Compound & Space group & Case & Functional & Remark & Result & experiment \\
\hline
double perovskite MoCoSr$_2$O$_6$ & I4/m & - & DFT (LDA) & - & N(E) within ~0.4 eV of E$_{F}$ 0.332 states/eV per atom; spin polarisation in the vicinity of the Fermi level -81.15 %; maximum local spin moment 2.511 Bohr magnetons & - \\
SrH$_{4}$N$_{2}$ & I4$_{1}$/amd & - & optPBE-vdW & - & formation energy -0.6 eV/atom & formation enthalpy -0.515 eV/atom (298 K) \\
Ag2Al & P4/nmm & Cu substituting for Ag (next to 12 Ag), 1 in 16 & DFT (r2SCAN) & - & a-axis length 2.872 Å; lattice parameter c 12.07 Å; average distance from the impurity site to the 12 nearest atoms 2.862 Å; relative change in volume per atom -1.371 % & - \\
2H-ScCuO$_{2}$ & P6$_{3}$/mmc & Na on the Cu site, 1-in-8 replacement & hybrid DFT (HSE06) & - & substitution energy -1.0 eV & - \\
tantalum rhodium carbide Ta$_{2}$RhC & R-3m & neutral missing C atom, 28-atom supercell & DFT-PBEsol & - & N(E) within ~0.4 eV of E$_{F}$ 0.636 states/eV per atom & - \\
Ta-Fe compound TaFe & Pm-3m & (110) face, 10.7 Å thick film & PBEsol+DMFT & - & largest persistent d-electron local moment in the paramagnet 0.684 Bohr magnetons; instantaneous d-shell moment (maximum over sites) 1.822 Bohr magnetons; mass enhancement factor 1.750 & - \\
SiS & Cmc2$_{1}$ & - & TPSSh & doubtful: a label or description may not fit the structure that was computed & calculated bandgap energy 0.7 eV & - \\
indium gallium aluminum nitride In$_{5}$Ga$_{2}$AlN$_{8}$ & P3m1 & neutral missing N atom (site 7 of 8), 48-atom supercell & hybrid DFT (HSE06) & doubtful: the moment doesn't fit the electron count, so bands are partly filled on this k-mesh & calculated largest energy gap near the Fermi level 1.233 eV; calculated energy gap between occupied and unoccupied states 0.000 eV; total spin moment m$_{s}$ of the cell 0.500 Bohr magnetons; maximum local spin moment 0.049 Bohr magnetons & - \\
strontium bismuth oxide Sr$_{2}$Bi$_{2}$O$_{5}$ & Pnma & - & DFT (r2SCAN) & - & average volume per atom 19 A^3/atom & - \\
Ca2Cu4ZnGe3 & P-4m2 & - & hybrid DFT (HSE06) & - & N(E) within ~0.4 eV of E$_{F}$ 0.324 states/eV per atom & - \\
Mn-Au-Zn compound MnAu$_{4}$Zn$_{3}$ & P4/mmm & - & DFT (r2SCAN) & not the ground state & total magnetic moment per atom 0.5 μB per atom & - \\
Nb-Pt-Al compound Nb$_{2}$PtAl$_{3}$ & R-3m & - & hybrid DFT (HSE06) & - & compression modulus 183 GPa & - \\
Au6Sn2Bi & C2/c & (001) surface, 7.0 Å film & hybrid DFT (HSE06) & doubtful: it includes the strain energy of another functional's geometry & γ$_{surf}$ 0.4 J/m² & - \\
magnesium nickel nitride MgNiN & P4/mmm & (110) face, 8.8 Å thick film & hybrid DFT (HSE06) & - & N(E) within ~0.2 eV of E$_{F}$ 0.157 states/eV per atom; spin polarisation in the vicinity of the Fermi level -91.63 %; maximum local spin moment 0.861 Bohr magnetons & - \\
Ti-In compound TiIn$_{3}$ & I4/mmm & - & HISS & - & N(E) within ~0.2 eV of E$_{F}$ 0.338 states/eV per atom; Fermi-surface average of v$_{F}$ 6.794 10⁵ m/s & - \\
hafnium nitride HfN & P6$_{3}$/mmc & (10-10) face, 5.4 Å thick film & rev-vdW-DF2 & doubtful: it includes the strain energy of another functional's geometry & γ$_{surf}$ 2.4 J/m² & - \\
Rh-Ni-Zn compound Rh$_{2}$NiZn$_{3}$ & P4/mmm & - & WC & - & N(E) within ~0.4 eV of E$_{F}$ 0.663 states/eV per atom & - \\
La$_{3}$NTeSe (010) & P2$_{1}$/m & 6.3 Å thick film & optB88-vdW & - & N(E) within ~0.2 eV of E$_{F}$ 0.769 states/eV per atom & - \\
zirconium titanium antimonide Zr$_{3}$Ti$_{2}$Sb$_{3}$ & P6$_{3}$/mcm & Nb on the Ti site, 1-in-8 replacement & MACE-MPA-0 (machine-learned potential) & - & substitution energy 0.4 eV & - \\
CdSnO3 & Pnma & (100) surface, 11.2 Å film & DFT-PBEsol & - & γ$_{surf}$ 1.2 J/m² & - \\
barium strontium manganese oxide BaSrMn$_{2}$O$_{5}$ & P4/mmm & Ti on the Mn site, 1-in-8 replacement & N12 & not the ground state; doubtful: it includes the strain energy of another functional's geometry & substitution energy -4.0 eV & - \\
Ca-Ag-Cd compound Ca$_{5}$Ag$_{2}$Cd & Fmmm & Mg on the Ag site, 1-in-8 replacement & DFT (r2SCAN) & - & substitution energy 0.9 eV & - \\
HgZn2STe2 & P3m1 & neutral S-on-Te antisite (next to 3 Hg and 1 Zn), 24-atom cell, from the pure elements & PBEsol+D3(BJ) & doubtful: it includes the strain energy of another functional's geometry & formation energy E$_{f}$ -0.5 eV & - \\
Pd2Ga2Al & P-3m1 & - & rev-vdW-DF2 & - & N(E) within ~0.2 eV of E$_{F}$ 0.248 states/eV per atom & - \\